First-principles data

Compound	Symmetry	Case	Theory	Remark	Electron affinity [eV]
Bi2 Sb4 Se9	-	nanosheet	optB88-vdW	-	5.09
α-quartz GeO2	P3221	(0001) surface, 19.0 Å film	HSE06@PBE	-	4.48
Bi1 Sb3 Te6	#8	nanosheet, 2 layers	PBE+D3(BJ)	-	4.30
cubic diamond (C)	-	(111) surface plane, 10.3 Å film, hydrogen-capped	HSE06@PBE	-	0.70
ordered InSe₀.₅S₀.₅	#186	nanosheet, 2 layers	HSE06@PBE	doubtful	4.59
Pt1 Se4 Sn1	#12	nanosheet, 1 layer	LDA	-	4.81
Al4 Ge1 O8	#12	(001) surface plane, 7.6 Å film	PBEsol	-	4.79
ordered In₀.₈Al₀.₂P₀.₆As₀.₄	#160	(11-20) surface plane, 6.2 Å film	PBE	-	4.53
ordered Ga₀.₄Al₀.₆As	#8	(11-20) surface plane, 8.0 Å film	PBEsol	-	4.25
NaBiF4	R-3m	(11-20) surface, 6.2 Å film	PBE	-	2.68
GeSiO4	P21/c	(001) surface, 7.0 Å film	HSE06@PBE	-	3.69
CdI2-type MgCl₂	-	nanosheet, 1 layer	LDA	-	2.61
Ge1 Sb2 Te4	#160	nanosheet, 1 layer	LDA	doubtful	4.41
Zn3S2Se	P3m1	(11-20) surface, 7.7 Å film	PBEsol	-	3.67
CuPt-ordered Ga₀.₅Al₀.₅As	-	(11-20) surface plane, 4.0 Å film	PBEsol	-	3.78
Hf1 S1 Se1	#12	nanosheet, 1 layer	HSE06@PBE	-	4.75